{"formula": "F15Mn2Ti2", "sg": "P2_1, No. 4", "xc": "r2SCAN+U+rVV10", "energy above competing phases [meV/atom]": 26}
{"formula": "BaAgZnAlTe4", "sg": "I-4", "xc": "r2SCAN+rVV10", "energy above competing phases [meV/atom]": 84}
{"formula": "HgTa4Te2", "sg": "I4/mmm, No. 139", "xc": "DFT-r2SCAN", "remark": "with spin-orbit coupling", "energy above competing phases [meV/atom]": 62}
{"formula": "Cu2Zn3Zr", "sg": "P6/mmm, No. 191", "xc": "DFT-r2SCAN", "energy above competing phases [meV/atom]": 2, "states at Fermi level [per eV per atom]": 0.31}